[rev-vdW-DF2] atomic H adsorbed on Si-terminated MnP-type RhSi(011) (axes b < a < c) precovered with 4.4 PF3 per nm², 1.58 nm² cell: closest H(ads)–Si(surf) contact = 1.50 Å
[rev-vdW-DF2] adsorbed H atom on the Si-terminated Mo3Si(110) surface precovered with 11.8 O atoms/nm², A = 1.35 nm² (remark: the surface itself rearranges; the layer has a lower arrangement that the search missed): closest H(ads)–Si(surf) contact = 1.50 Å
[rev-vdW-DF2] atomic H adsorbed on Si-terminated PtSi(011) (axes b < a < c) precovered with 3.8 CH3 per nm², 1.58 nm² cell: closest H(ads)–Si(surf) contact = 1.50 Å